First-principles data

With r2SCAN + spin-orbit coupling, we obtain for HfVSe4 (C2/m) an orbital moments (spins along [0.33 0 1], Hf) of -0.008 μB and an orbital moments (spins along [0.33 0 1], V) of -0.031 μB.

Calculations on Fe2Al (I4/mmm) with r2SCAN + spin-orbit coupling yield an orbital moments (spins along c, Fe) of 0.054 μB, an orbital moments (spins along c, Al) of -0.001 μB, an orbital moments (spins along a, Fe) of 0.057 μB and an orbital moments (spins along a, Al) of -0.003 μB.

Calculations on Nb2Fe3Ge (R-3m) with r2SCAN + spin-orbit coupling yield an orbital moments (spins along c, Nb) of 0.009 μB and an orbital moments (spins along a, Fe) of 0.055 μB.

With r2SCAN + spin-orbit coupling, we obtain for NiPt<sub>8</sub>Au<sub>2</sub> (C2/m, monoclinic) an orbital moments (spins along b, Ni) of 0.009 μB, an orbital moments (spins along b, Au) of 0.003 μB, an orbital moments (spins along [0.15 0 1], Ni) of 0.019 μB and an orbital moments (spins along [0.15 0 1], Au) of 0.003 μB.

Calculations on FeRh<sub>2</sub>Pd (R-3m, rhombohedral) with r2SCAN + spin-orbit coupling yield an orbital moments (spins along c, Fe) of 0.060 μB, an orbital moments (spins along c, Rh) of 0.022 μB, an orbital moments (spins along c, Pd) of 0.010 μB, an orbital moments (spins along a, Fe) of 0.062 μB, an orbital moments (spins along a, Rh) of 0.029 μB and an orbital moments (spins along a, Pd) of -0.002 μB.

With r2SCAN + spin-orbit coupling, we obtain for Co3B (I-4) an orbital moments (spins along c, B) of -0.003 μB and an orbital moments (spins along a, B) of -0.002 μB.

Calculations on CrFe<sub>3</sub>B<sub>2</sub> (Fmm2, orthorhombic) with r2SCAN + spin-orbit coupling yield an orbital moments (spins along a, Cr) of 0.013 μB and an orbital moments (spins along c, Cr) of 0.020 μB.

Calculations on CrVS<sub>3</sub> (R-3, rhombohedral) with r2SCAN + spin-orbit coupling yield an orbital moments (spins along [−0.57 1 0.33], Cr) of -0.013 μB, an orbital moments (spins along [−0.57 1 0.33], V) of -0.025 μB, an orbital moments (spins along [0.81 1 −0.17], Cr) of -0.014 μB and an orbital moments (spins along [0.81 1 −0.17], V) of -0.023 μB.